Task: estimate the DFT-PBEsol result for the band of the Hf-N stretch of N bonded to two C and Hf (mixed with the rock of CH3 bonded to C; 2 modes per cell) at the reacting site after the step O-H* + O-Hf(NEtMe)3* → (O)2Hf(NEtMe)2* + HNEtMe (earlier: Hf(NEtMe)4 binds at O-H and loses NEtMe as HNEtMe) on a-SiO$_2$ surface at a coverage of 4.1 OH/nm² (simulation cell of 1.5 nm²) (remark: one small patch, and a learned potential made the glass; the product may have lower forms).
Answer: average length of the stretching bonds 1.990 Å

Q: What does DFT-PBEsol give for the band of the Ge-H stretch of GeH bonded to two Ge (one mode per cell) at the reacting site after the step GeH3* → GeH* + H2(g) (at two bonded surface atoms (Ge-GeH3 and Ge-H)) on otherwise H-terminated Si(110) (simulation cell of 1.3 nm²) (remark: the product may have lower forms)?
A: The average length of the stretching bonds is 1.598 Å.